HgMnF6 (C2/m); DFT-LDA (remark: doubtful: it includes the strain energy of another functional's geometry); formation energy: -2.10 eV/atom
Al1 Pd7 (I4/mmm); vdW-DF (remark: doubtful: it includes the strain energy of another functional's geometry); formation energy: -0.27 eV/atom
MgHfN2 (P3m1); r²SCAN+D3(BJ)-ATM; formation energy: -1.61 eV/atom
Al1 Hf5 Zn4 (P4/mmm); GGA-PBEsol; formation energy: -0.22 eV/atom
Ni1 V1 (I4₁/amd); SevenNet-0 (machine-learned potential); formation energy: -0.17 eV/atom
Al1 In5 N3 P3 (P3m1); GGA-PBEsol; formation energy: -0.09 eV/atom
O6 Pb1 Pd1 Se2 (C2/c); WC (remark: doubtful: it includes the strain energy of another functional's geometry); formation energy: -0.85 eV/atom
CuPTe3 (P42/mnm); GGA-PBEsol; formation energy: 0.11 eV/atom
AlB2-type hafnium diboride (P6/mmm); WC; formation energy: -1.06 eV/atom; vs experiment: formation enthalpy = -335.98 kJ/mol (AlB2 type, 298 K)
MgTiHgGa (Pmmm); r²SCAN; formation energy: -0.23 eV/atom
Al3 Co3 Ta2 (P4mm); r²SCAN; formation energy: -0.19 eV/atom
Al1 Cu1 Hf4 (P4/mmm); AM05 (remark: doubtful: it includes the strain energy of another functional's geometry); formation energy: -0.18 eV/atom
Co1 Ta1 (Cmcm); r²SCAN; formation energy: -0.15 eV/atom
Ca4 Te5 Zn1 (R3̄m); GGA-PBEsol; formation energy: -1.31 eV/atom
Ba2 N2 Ni1 (I4/mmm); r²SCAN (remark: doubtful); formation energy: -0.65 eV/atom
ordered Ta₀.₅Nb₁.₅CoSi₂ (C2); optB86b-vdW; formation energy: -0.67 eV/atom
Au9 Zn2 (C2/m); vdW-DF-cx (remark: doubtful: it includes the strain energy of another functional's geometry); formation energy: -0.10 eV/atom
Al1 B5 N4 Sb2 (R3); GGA-PBEsol; formation energy: -0.10 eV/atom
niobium monoboride (Pnma); PET-OMat-S (machine-learned potential); formation energy: -0.76 eV/atom
ordered GaSe₀.₂₅S₀.₇₅ (Cm); PET-MAD-S 1.6+D3(BJ) (machine-learned potential); formation energy: -0.80 eV/atom
ZrPt5Ag2 (I4/mmm); GGA-PBEsol; formation energy: -0.51 eV/atom
La1 Lu1 N4 O2 Ta2 (Fmm2); WC (remark: doubtful: it includes the strain energy of another functional's geometry); formation energy: -1.95 eV/atom
lanthanum chromate(V) (I4₁/a), ferromagnetically ordered; GGA-PBEsol; formation energy: -2.68 eV/atom
Nb3W2Mo4 (P-3m1); optB86b-vdW (remark: doubtful: it includes the strain energy of another functional's geometry); formation energy: -0.11 eV/atom
C₁₈H₁₅IF₃NO (P1); r²SCAN+rVV10 (remark: doubtful: it includes the strain energy of another functional's geometry); formation energy: -0.28 eV/atom
Cu2 Mn3 Zn3 (Immm); PET-OMat-S (machine-learned potential); formation energy: 0.02 eV/atom
Cu1 Pd2 Pt2 (Cmcm); GGA-PBEsol; formation energy: -0.06 eV/atom
indium suboxide (Imma); GGA-PBEsol; formation energy: -0.53 eV/atom
H4 O2 S1 Se1 Si2 (Pc); optB88-vdW (remark: doubtful: it includes the strain energy of another functional's geometry); formation energy: -0.50 eV/atom
Ag1 Cu1 Ni2 Sn4 (P3̄m1); GGA-PBEsol; formation energy: -0.18 eV/atom
Ag2 Co1 Cu1 In2 (P3m1); r²SCAN; formation energy: 0.12 eV/atom
Pb3 Se2 Te3 Zn2 (Immm); GGA-PBEsol; formation energy: -0.30 eV/atom